Calculated properties

RPBE run on threefold-coordinated Ga with a dangling bond, bonded to two As and one O, near the interface of Al₂O₃ on the Ga-terminated GaAs(001) surface, 0.5 Å into the GaAs from interface 2, the lower cation-terminated (001) face of GaAs against Al2O3, total charge 0, reaction: Ga• + NH3 → Ga-NH2 + H (remark: one path at one site in one model; the released atom ends up bonded, not free; not checked against measurements) finished: energy of the transition state relative to the neutral dangling bond alone and NH3 in the gas = 2.07 eV, energy of the final state relative to the neutral dangling bond alone and NH3 in the gas = 1.79 eV
RPBE run on a Si dangling bond (backed by two Si and one O) near the interface of SiO2 on Si(001), 1.2 Å into the Si from interface 1, total charge 0, reaction: Si• + NH3 → Si-NH2 + H (remark: one path at one site in one model; the released atom ends up bonded, not free; an end point may not be fully relaxed; more than one step, with one saddle converged; not checked against measurements) finished: energy of the transition state relative to the neutral dangling bond alone and NH3 in the gas = 0.99 eV
r2SCAN run on near-interface Ge dangling bond with three O back-bonds at GeO₂/Ge(001), 3.7 Å into the amorphous GeO2 from interface 2, total charge 0, reaction: Ge• + NH3 → Ge-NH2 + H (remark: one path at one site in one model; the bonds that change differ from those named; an end point may not be fully relaxed; not checked against measurements) finished: energy of the transition state relative to the neutral dangling bond alone and NH3 in the gas = 1.18 eV
HSE06 run on Si• with Ge, O and Si back bonds near the interface of HfO₂/SiO₂ on Si₀.₇₅Ge₀.₂₅(001) coherently strained to Si, 0.6 Å into the Si0.75Ge0.25 from interface 1, the upper (001) face of Si0.75Ge0.25 against SiO2, total charge 0, reaction: Si• + NH3 → Si-NH2 + H (remark: one path at one site in one model; the bonds that change differ from those named; the released atom ends up bonded, not free; not checked against measurements) finished: energy of the transition state relative to the neutral dangling bond alone and NH3 in the gas = 0.59 eV